Formula, Space group, System, Functional, Remark, Result
orthorhombic YTeBr, "Pmmn, No. 59", "+2% (001) biaxial strain, out-of-plane dimension fixed", PET-MAD-S 1.6+D3(BJ) (machine-learned potential), without LO-TO splitting, maximum zone-center phonon frequency (no LO-TO splitting) 189 cm^-1
trigonal In2Au2Sn, "P-3m1, No. 164", -, DFT-PBEsol, -, Voigt–Reuss–Hill shear modulus 9.36 GPa; modulus of elasticity (Hill average) 26.88 GPa; elastic tensor component C11 82.95 GPa; elastic tensor component C12 60.99 GPa; elastic tensor component C13 65.64 GPa; elastic tensor component C33 80.51 GPa
cubic NbVW2, "Fm-3m, No. 225", -, MACE-MPA-0 (machine-learned potential), -, incompressibility 279 GPa
rhombohedral GaAl3N4, "R3m, No. 160", -, PET-OMAD-S (machine-learned potential), -, "orientation-averaged phonon thermal conductivity at 300 K 122.7 W m⁻¹ K⁻¹; in-plane (⊥ c) lattice thermal conductivity at 300 K 157.0 W m⁻¹ K⁻¹; mean phonon thermal conductivity κph at 300 K, excluding phonon-isotope scattering 127.7 W m⁻¹ K⁻¹"
tetragonal Ag4SnSb, "P4/mmm, No. 123", -, DFT-r2SCAN, without LO-TO splitting, maximum zone-center phonon frequency (no LO-TO splitting) 148 cm^-1
SrCuBr4, I4/mcm, -, DFT-PBEsol, doubtful, incompressibility 33 GPa
LaAu2Al, R-3m, -, HSE12s, -, DOS within ~0.2 eV of EF 0.707 states/eV per atom; mean carrier speed at the Fermi energy 5.229 10⁵ m/s
TiAg2Sb, P4/mmm, -, HISS, -, lowest q = 0 optical phonon frequency ν_opt (minus sign if imaginary) 69.80 cm^-1